First-principles data

Within r2SCAN, a neutral Se vacancy in BaCu2Se2 in Pnma (site 4c at 0.34 0.25 0.46, Se-rich) (remark: ends as Cu on Se's site beside a vacancy of Cu) is found to have an E_f of 3.1 eV.
A V(Al)[0] center in rhombohedral ZrAl₈C₇ in R3̄m (Al-rich growth conditions, 6c site at fractional coordinates (0, 0, 0.18)) was studied in r2SCAN, where its E_f equals 4.5 eV.